compound  space group  method  result
manganese orthovanadate (Mn3V2O8)  I-4  r2SCAN+U  closest V–O contact distance 1.70 Å; closest Mn–O contact distance 2.07 Å
Co2ZnSe4  Fd-3m  r2SCAN meta-GGA  closest Co–Se contact distance 2.39 Å; closest Zn–Se contact distance 2.44 Å
GaAu2Ba8  Cm  r2SCAN meta-GGA  closest Ba–Au contact distance 3.24 Å; closest Ba–Ga contact distance 3.38 Å
TiZr4SiSb2  I4/mcm  r2SCAN meta-GGA  nearest-neighbour Si–Si distance 2.68 Å; nearest-neighbour Ti–Ti distance 2.68 Å; closest Ti–Sb contact distance 2.77 Å; closest Zr–Si contact distance 2.79 Å
CuRhGe  P4/nmm  r2SCAN meta-GGA  closest Rh–Ge contact distance 2.40 Å; closest Cu–Ge contact distance 2.49 Å
RbN5  Pmmn  r2SCAN+rVV10  nearest-neighbour N–N distance 1.10 Å; closest Rb–N contact distance 2.96 Å
C20H15NO  P-1  r2SCAN+rVV10  closest C–H contact distance 1.08 Å; closest C–O contact distance 1.24 Å; nearest-neighbour C–C distance 1.36 Å; closest C–N contact distance 1.38 Å
Np2NaK3Te6  C2/m  r2SCAN+rVV10  closest Np–Te contact distance 3.07 Å; closest Na–Te contact distance 3.23 Å; closest K–Te contact distance 3.41 Å
PuFr2F6  P-3m1  r2SCAN+U  closest Pu–F contact distance 2.16 Å; closest Fr–F contact distance 3.14 Å
Ag3Mg6Ba2  P-62m  r2SCAN meta-GGA  closest Mg–Ag contact distance 2.81 Å; closest Ba–Ag contact distance 3.59 Å
C22H24N2O6  P-1  r2SCAN+rVV10  closest H–O contact distance 0.98 Å; closest C–H contact distance 1.09 Å; closest C–O contact distance 1.21 Å; closest C–N contact distance 1.38 Å; nearest-neighbour C–C distance 1.39 Å
PbLi2SiSe2S2  C2  r2SCAN meta-GGA  closest Si–S contact distance 2.13 Å; closest Si–Se contact distance 2.28 Å; closest Li–S contact distance 2.44 Å; closest Pb–S contact distance 2.98 Å
AgMgCrCl6  P-31c  r2SCAN+U  closest Cr–Cl contact distance 2.37 Å; closest Mg–Cl contact distance 2.49 Å; closest Ag–Cl contact distance 2.76 Å
TcPuPH2  Cmcm  r2SCAN meta-GGA  closest Tc–H contact distance 1.76 Å; closest Pu–H contact distance 2.25 Å; closest Tc–P contact distance 2.54 Å
Ru2Sc3Ge3  Cmcm  r2SCAN meta-GGA  closest Ru–Ge contact distance 2.39 Å; closest Sc–Ge contact distance 2.78 Å
Ni7Co3  Amm2  r2SCAN meta-GGA  nearest-neighbour Co–Co distance 2.43 Å; closest Co–Ni contact distance 2.43 Å; nearest-neighbour Ni–Ni distance 2.44 Å
Pt4Ir  I4/m  r2SCAN meta-GGA  nearest-neighbour Pt–Pt distance 2.75 Å; closest Ir–Pt contact distance 2.76 Å
Sn2Au2Sr  C2/m  r2SCAN meta-GGA  closest Au–Sn contact distance 2.76 Å; closest Sr–Au contact distance 3.46 Å
TiAl14  P42/mnm  r2SCAN meta-GGA  nearest-neighbour Al–Al distance 2.61 Å; closest Ti–Al contact distance 2.68 Å
ZnCrSnSe4  Imma  r2SCAN meta-GGA  closest Zn–Se contact distance 2.48 Å; closest Cr–Se contact distance 2.55 Å; closest Sn–Se contact distance 2.76 Å
Au2Ag4Pd3  C2/m  r2SCAN meta-GGA  nearest-neighbour Ag–Ag distance 2.80 Å; closest Pd–Au contact distance 2.80 Å; closest Pd–Ag contact distance 2.81 Å
Au2GeBi  R3m  r2SCAN meta-GGA  closest Au–Ge contact distance 2.66 Å; closest Au–Bi contact distance 2.99 Å
AuPtF6  C2/c  r2SCAN meta-GGA  closest Pt–F contact distance 1.93 Å; closest Au–F contact distance 2.14 Å
Ga2NiTi3C  Fd-3m  r2SCAN meta-GGA  closest Ti–C contact distance 2.14 Å; closest Ni–Ga contact distance 2.46 Å
URb2Cl5F  Cm  r2SCAN+U  closest U–F contact distance 2.09 Å; closest U–Cl contact distance 2.61 Å; closest Rb–F contact distance 2.92 Å; closest Rb–Cl contact distance 3.29 Å
MgPd2  I4/mmm  r2SCAN meta-GGA  closest Mg–Pd contact distance 2.68 Å
AuY4S2  Cmcm  r2SCAN meta-GGA  closest Y–S contact distance 2.71 Å; closest Y–Au contact distance 2.93 Å
dicopper tin trisulfide (Cu2SnS3)  Cmc21  r2SCAN meta-GGA  closest Cu–S contact distance 2.29 Å; closest Sn–S contact distance 2.40 Å
Sn3Se  Pmm2  r2SCAN+rVV10  closest Sn–Se contact distance 2.82 Å; nearest-neighbour Sn–Sn distance 2.99 Å
Au4GeBi2  P21/m  r2SCAN meta-GGA  closest Au–Ge contact distance 2.49 Å; closest Au–Bi contact distance 2.86 Å
ZnBiLiF6  P-31c  r2SCAN meta-GGA  closest Li–F contact distance 2.01 Å; closest Zn–F contact distance 2.02 Å; closest Bi–F contact distance 2.29 Å
Zn6TiSc5  Cmmm  r2SCAN meta-GGA  closest Ti–Zn contact distance 2.81 Å; closest Sc–Zn contact distance 2.82 Å